| formula | space group | functional | remark | result |
|---|---|---|---|---|
| ordered Cd0.25Hg0.5Zn0.25Te0.5S0.5 | Cm, monoclinic | DFT-PBEsol | - | GH 16.91 GPa; Young's modulus (Voigt–Reuss–Hill average) 45.71 GPa; Γ-point frequency of the computational cell's topmost phonon branch 276.8 cm-1; energy of mixing ΔE_mix (reference states: CdHg2ZnTe4 and CdHg2ZnS4, both in space group Cm) 48.02 meV/atom; νH 0.351; longitudinal wave speed cL in a polycrystal 3.316 km/s |
| CsMg2Cl5 | C2, monoclinic | DFT-HSE06 | - | GH 2.77 GPa; Young's modulus (Voigt–Reuss–Hill average) 7.06 GPa; Γ-point frequency of the computational cell's topmost phonon branch 421.5 cm-1; νH 0.275; longitudinal wave speed cL in a polycrystal 2.037 km/s; transverse acoustic velocity vT in polycrystalline form 1.134 km/s |
| NaSrIrH6 | F-43m | DFT (LDA) | - | GH 27.74 GPa; Young's modulus (Voigt–Reuss–Hill average) 69.62 GPa; second-order elastic constant C11 84.19 GPa; second-order elastic constant C12 28.91 GPa; second-order elastic constant C44 27.80 GPa |
| CdInPTe | R3m, rhombohedral | PET-OMat-S (machine-learned potential) | - | GH 17.53 GPa; Young's modulus (Voigt–Reuss–Hill average) 46.29 GPa; second-order elastic constant C11 70.55 GPa; second-order elastic constant C12 27.52 GPa; second-order elastic constant C13 27.11 GPa; second-order elastic constant C33 83.20 GPa |
| ZrPd2Au | I4/mmm, tetragonal | EAM (force field) | - | GH 24.47 GPa; Young's modulus (Voigt–Reuss–Hill average) 69.74 GPa; second-order elastic constant C11 165.4 GPa; second-order elastic constant C12 149.6 GPa; second-order elastic constant C13 149.6 GPa; second-order elastic constant C33 171.2 GPa |
| Mg6AgGa2 | P-62m, hexagonal | PET-OMat-S (machine-learned potential) | - | GH 25.23 GPa; Young's modulus (Voigt–Reuss–Hill average) 64.24 GPa; second-order elastic constant C11 89.89 GPa; second-order elastic constant C12 34.44 GPa; second-order elastic constant C13 25.37 GPa; second-order elastic constant C33 76.82 GPa |
| CaNiAg4 | P-6m2 | SevenNet-0 (machine-learned potential) | - | GH 23.09 GPa; Young's modulus (Voigt–Reuss–Hill average) 62.98 GPa; second-order elastic constant C11 102.4 GPa; second-order elastic constant C12 59.66 GPa; second-order elastic constant C13 58.41 GPa; second-order elastic constant C33 144.2 GPa |
| ordered Sc0.5In0.5N | P4/nmm, tetragonal | PET-OMAD-S (machine-learned potential) | - | GH 112.5 GPa; Young's modulus (Voigt–Reuss–Hill average) 280.0 GPa; second-order elastic constant C11 354.9 GPa; second-order elastic constant C12 72.67 GPa; second-order elastic constant C13 125.8 GPa; second-order elastic constant C33 289.7 GPa |
| Mo4ZnGeC2 | P-6m2, hexagonal | PET-OMAD-S (machine-learned potential) | - | GH 84.89 GPa; Young's modulus (Voigt–Reuss–Hill average) 221.1 GPa; second-order elastic constant C11 281.8 GPa; second-order elastic constant C12 123.7 GPa; second-order elastic constant C13 150.5 GPa; second-order elastic constant C33 265.8 GPa |
| CsBaCO3F | P-6m2 | DFT-PBEsol | - | GH 17.34 GPa; Young's modulus (Voigt–Reuss–Hill average) 45.68 GPa; second-order elastic constant C11 71.74 GPa; second-order elastic constant C12 34.04 GPa; second-order elastic constant C13 20.93 GPa; second-order elastic constant C33 79.48 GPa |
| potassium indium tungstate (KInW2O8) | P-3m1, trigonal | DFT-PBEsol | - | GH 16.10 GPa; Young's modulus (Voigt–Reuss–Hill average) 41.31 GPa; second-order elastic constant C11 82.72 GPa; second-order elastic constant C12 39.31 GPa; second-order elastic constant C13 13.38 GPa |
| Cu3AlGa2S6 | C2/m, monoclinic | PET-OMAD-S (machine-learned potential) | - | GH 20.94 GPa; Young's modulus (Voigt–Reuss–Hill average) 57.49 GPa; Γ-point frequency of the computational cell's topmost phonon branch 446.4 cm-1; energy of mixing ΔE_mix (reference states: CuGaS2 and CuAlS2, both in space group R-3m) 0.880 meV/atom; νH 0.373; longitudinal wave speed cL in a polycrystal 5.040 km/s |
| V4FeCo5Al2 | I4/mmm, tetragonal | MACE-MPA-0 (machine-learned potential) | doubtful: it relaxed to a cell whose proportions differ from the given one's by over 8% | GH 68.69 GPa; Young's modulus (Voigt–Reuss–Hill average) 183.9 GPa; Γ-point frequency of the computational cell's topmost phonon branch 384.1 cm-1; νH 0.339; longitudinal wave speed cL in a polycrystal 6.266 km/s; transverse acoustic velocity vT in polycrystalline form 3.095 km/s |
| LaAgGa2Al | I-4m2, tetragonal | PET-OMat-S (machine-learned potential) | - | GH 43.60 GPa; Young's modulus (Voigt–Reuss–Hill average) 109.3 GPa; second-order elastic constant C11 124.5 GPa; second-order elastic constant C12 37.17 GPa; second-order elastic constant C13 54.31 GPa; second-order elastic constant C33 127.9 GPa |
| Li2Cu2SeTe | P-6m2 | PET-MAD-S 1.6 (machine-learned potential) | - | GH 10.80 GPa; Young's modulus (Voigt–Reuss–Hill average) 29.98 GPa; second-order elastic constant C11 111.2 GPa; second-order elastic constant C12 89.20 GPa; second-order elastic constant C13 13.78 GPa; second-order elastic constant C33 40.57 GPa |
| CoPdNi2 | P4/mmm, tetragonal | PET-OMat-S (machine-learned potential) | - | GH 84.52 GPa; Young's modulus (Voigt–Reuss–Hill average) 217.5 GPa; second-order elastic constant C11 243.4 GPa; second-order elastic constant C12 130.6 GPa; second-order elastic constant C13 135.9 GPa; second-order elastic constant C33 239.6 GPa |